{"compound": "amorphous InGaZnO4 of low density (4.75 g/cm³)", "system": "O atom (bonded to 2 In and 1 Ga; 2.72 Å from the defect) at an O vacancy holding one H (charge +1; as H on metal; the missing O was bonded to 1 In, 1 Ga and 1 Zn; nearest metals Zn at 1.8 Å, Ga at 2.2 Å, In at 2.2 Å, Ga at 3.2 Å and Zn at 3.7 Å)", "method": "HSE06 on r2SCAN geometries", "remark": "such values missed their lab check; a learned potential made the glass", "¹⁷O NMR quadrupolar coupling parameter C_Q [MHz]": 4.40}